Crystal	Symmetry	Method	Remark	Electron thermal conductivity k_e at 300 K (WF law) [W/(m·K)]	B/G	Longitudinal speed of sound [km s⁻¹]	Sound velocity v_T (shear mode) [km s⁻¹]	Average speed of sound [km s⁻¹]	Debye temperature T_D [K]	Minimum lattice thermal conductivity [W/(m·K)]	measured
Sc4Pt3	R-3m	r2SCAN	metallic, and in good metals electrons carry most of the heat	25	2.43	4.50	2.32	2.60	287	0.70	-
beta-Ta	P42/mnm	r2SCAN	metallic, and in good metals electrons carry most of the heat	3.7	3.12	4.24	2.01	2.26	255	0.66	Ta (Im-3m): longitudinal speed of sound 4.1 km/s (polycrystal, 293 K), transverse speed of sound 2036 m/s (293 K); Ta (bcc, Im-3m): Debye temperature 245 K (calorimetric, approximate)